DFT results

When Pb3CdTe4 [P-43m] is calculated with PBEsol, the volume is 43.1 Å³ per atom.

When Mg4Ni3In [P4/mmm] is calculated with PBEsol, the volume is 15.5 Å³ per atom.

We ran PBEsol on Sc2CS [P-4m2] and found that its volume is 19.2 Å³ per atom.

When Ru4RhNi [P3m1] (at 2.5 GPa) is calculated with BEEF-vdW, the volume is 13.5 Å³ per atom.

We ran BLYP on LaMn2Si2C [P4/mmm] (spin-paired calculation) and found that its volume is 14.8 Å³ per atom.

When Ti3TaTl2C2 [P3m1] (under 3 GPa pressure) is calculated with PBEsol, the volume is 14.7 Å³ per atom.

We ran MACE-MPA-0 (machine-learned potential) on Zr2FeRh [P4/mmm] and found that its volume is 16.9 Å³ per atom.

We ran SevenNet-l3i5 (machine-learned potential) on RuZr5N5 [C2/m] and found that its volume is 13.0 Å³ per atom.